Calculated properties

Compound, Symmetry, System, Functional, Remark, Result
(001)-oriented CoNi₂Al₄ surface, C2/m, 12.4 Å thick film, SOGGA, -, work function φ 4.7 eV
WPd₁₂, Im3̄, "Au incorporated on the Pd sublattice (Au(Pd)), 1 in every 24 substituted", PET-OMat-S (machine-learned potential), -, energy of substitution 0.0 eV
RbSr₂BiO₅, Immm, -, PBEsol, -, θD from elastic constants 347.1 K
(100)-oriented Ta₅Mo surface, C2/m, 4.9 Å thick film, PBEsol, -, density of states within about 0.2 eV of the Fermi energy 0.694 states/eV per atom
Zn₂HfO₄, Imma, "Sb incorporated on the Zn sublattice (Sb(Zn)) (4-fold site), 1 in every 8 substituted", PBEsol, "doubtful: the moment doesn't fit the electron count, so bands are partly filled on this k-mesh", calculated widest band gap in the vicinity of the Fermi level 1.356 eV; calculated energy separation between the highest filled and lowest empty states 0.000 eV
Cr4Fe, C2/m, -, PBEsol, -, incompressibility 265 GPa
Cu2La2O2SSe, P4mm, -, r2SCAN, -, direction-averaged hole mass mh (harmonic mean) 0.764 mₑ
WSiGe, P3₂12, -, MS0, -, average volume per atom 14 Å³ per atom
Sc₂AgSi₂, P4/mbm, "neutral Xe in an interstitial position (Xeᵢ), 30-atom host supercell", MS-PBEl, -, density of states within about 0.4 eV of the Fermi energy 0.376 states/eV per atom
Zr3NbN3, Cmcm, -, PBEsol, -, average volume per atom 13 Å³ per atom
Sr₂PtNiO₆, R3̄, "La incorporated on the Sr sublattice (La(Sr)), 1 in every 6 substituted", HSE06, -, density of states within about 0.4 eV of the Fermi energy 0.222 states/eV per atom; spin polarization near the Fermi level 91.02 %; net spin magnetic moment per cell 1 μB; largest on-site spin moment 1.343 μB
ZrTiGeSi3, C2221, "neutral Zr vacancy, 36-atom cell", r2SCAN, -, density of states within about 0.4 eV of the Fermi energy 0.404 states/eV per atom
Sc₄WRu₅, P4/mmm, -, PBEsol, -, density of states within about 0.4 eV of the Fermi energy 0.666 states/eV per atom
WPtCu, P4/nmm, "neutral H interstitial, 54-atom cell", r2SCAN, -, density of states within about 0.4 eV of the Fermi energy 0.357 states/eV per atom
ordered In₀.₈₇₅Al₀.₁₂₅P₀.₁₂₅As₀.₈₇₅, Pmm2, "neutral In-on-As antisite (In(As)) (site 7 of 7), 32-atom cell, chemical potentials of the pure elements", vdW-DF2, doubtful: it includes the strain energy of another functional's geometry, defect formation energy 2.2 eV
CsF₂, -, "(001)-oriented film, roughly 11 Å in thickness, outermost F sites occupied by Cl", v2-sregTM, -, work function φ 6.3 eV
ZnMoF6, R-3, "(11-20) surface, 5.2 Å film", HSE12s, -, ionization potential 8.2 eV
CoCu, P3m1, "Ni substituting for Cu (site 4 of 4), 25% Ni", r2SCAN-L, -, density of states within about 0.4 eV of the Fermi energy 0.821 states/eV per atom; spin polarization near the Fermi level -46.51 %; net spin magnetic moment per cell 6.694 μB; largest on-site spin moment 1.735 μB
Mg4Rh2Ag3, P-3m1, "neutral Ag-on-Rh antisite, 36-atom cell", r2SCAN+rVV10, -, density of states within about 0.4 eV of the Fermi energy 0.299 states/eV per atom
KH2CoPO5, Pmn21, -, r2SCAN+rVV10, -, largest on-site spin moment 2.656 μB
cubic Hf₃N₄, -, "Mn incorporated on the Hf sublattice (Mn(Hf)), Mn doping level: 4.17%", r2SCAN, doubtful: the cell isn't fully relaxed, net spin magnetic moment per cell 3.221 μB; largest on-site spin moment 3.374 μB
(110)-oriented CoNi₂Sn₄ surface, C2/m, 3.8 Å thick film, HSE06, -, density of states within about 0.2 eV of the Fermi energy 0.360 states/eV per atom; spin polarization near the Fermi level -9.47 %; largest on-site spin moment 2.024 μB
(112̄0)-oriented SnZrBr₆ surface, R3̄, 13.6 Å thick film, r2SCAN+D3(BJ)-ATM, "doubtful: the cells may differ in a second way, such as a distortion that only some of them made, so their differences needn't come from the stated change", electron affinity χ 4.4 eV
CdNiF₄, -, "(010)-oriented film, ~10 Å slab cut parallel to the {110} planes of the tetragonal parent structure", PBEsol, -, electron affinity χ 5.7 eV